monoclinic MnIn2Ti2S6 [C2/m] by HSE06 => CBM effective mass 0.86 m₀
monoclinic Bi3FeMo2O12 [C2/c] by r2SCAN+U => CBM effective mass 5.90 m₀
C7H7Cl2CuN7 [P-1] by r2SCAN+rVV10 => CBM effective mass 46.00 m₀
tetragonal BaCl2F8 [I-4] by r2SCAN => CBM effective mass 7.00 m₀
tetragonal La5AuSe8 [I-4] by r2SCAN+rVV10 => CBM effective mass 0.74 m₀
monoclinic Sc2Pd2BiSb [Pm] by r2SCAN => CBM effective mass 0.72 m₀
monoclinic Cs2Li2PaTe4 [C2/m] by r2SCAN+rVV10 => CBM effective mass 7.70 m₀
rhombohedral NiMnF6 [R-3] by r2SCAN+U => CBM effective mass 3.80 m₀
monoclinic Cs2NaInBr4 [P2/m] by r2SCAN+rVV10 => CBM effective mass 0.67 m₀
trigonal LuTeI [P3m1] by r2SCAN+rVV10 => CBM effective mass 0.60 m₀
Na2ZnPt2O6 [C2/m] by r2SCAN => CBM effective mass 1.80 m₀
triclinic C15H8O4 [P-1] by r2SCAN+rVV10 => CBM effective mass 2.80 m₀
monoclinic CsEu2I5 [P2_1/c] by r2SCAN+rVV10 => CBM effective mass 1.20 m₀
Pb3P6O6N8 [P-3] by r2SCAN => CBM effective mass 0.71 m₀
monoclinic RbTlGeOS2 [C2/m] by r2SCAN+rVV10 => CBM effective mass 1.00 m₀
triclinic Li2Cd3(SeO3)4 [P-1] by r2SCAN => CBM effective mass 2.00 m₀